Formula	Space group	Method	Result
AmGaTeO6	No. 163	HSE06	calculated VBM–CBM gap 3.21 eV
RhSrPF	No. 129	r2SCAN	mean Bader charge on strontium atoms 1.60 e; mean Bader charge on rhodium atoms -0.23 e; mean Bader charge on phosphorus atoms -0.51 e; mean Bader charge on fluorine atoms -0.86 e
TiAt2Br	Amm2	r2SCAN+rVV10	enthalpy of formation -0.92 eV per atom
In2Ag2GeSe6	No. 9	r2SCAN+rVV10	CBM effective mass 0.19 m_e